At the HSE06 level, silicon substituting for aluminum together with added hydrogen near the amorphous Al2O3/amorphous InGaZnO4 interface (z = 0.9 Å into amorphous Al2O3, with z = 0 at interface 1) (remark: one site in one model; the passivant doesn't stay bonded at the defect; this method missed its lab check) shows a Fermi-contact term A_iso for H-1, atom of highest spin density, q = +1 of 1300.9 MHz.
According to r2SCAN with semicore states, a Zn atom (bonded to 4 O at 2.00 to 2.15 Å) in a-In-Zn-O (cation ratio In:Zn = 1:5) (defect-free, melt-quenched sample 6) (remark: such values missed their lab check; a learned potential made the glass) has a ⁶⁷Zn quadrupole coupling constant (C_Q) of 16.1 MHz.
According to HISS, oxygen vacancy (V_O) in amorphous indium tungsten zinc oxide with In:W:Zn = 3:1:2 (remark: a learned potential made the glass; not checked against measurements; single trapped electrons weren't searched, and may be lower in hybrids; some of its traps are shallow in r2SCAN, and may ionise in a larger cell; at some sites another trap is over 1 eV lower) has a std. dev. of the charge-state transition level ε(+2/0) over sites of 0.38 eV and a spread (1σ) of the +2/0 defect transition level over sites, once any downhill hop has occurred in each charge state of 0.26 eV.
According to r²SCAN, a Ga atom (bonded to 4 O; 3.76 Å from the defect) at an O vacancy holding two H (charge 0; as two H on metals; the missing O was bonded to 3 In and 1 Zn; nearest metals In at 2.2 Å, Zn at 2.2 Å, In at 2.3 Å, In at 2.5 Å and Ga at 3.2 Å) in amorphous In-Ga-Zn-O (In:Ga:Zn = 4:1:1) (remark: such values missed their lab check; a learned potential made the glass) has a nuclear quadrupole coupling constant C_Q of ⁷¹Ga of 21.5 MHz and a ηQ of 0.53.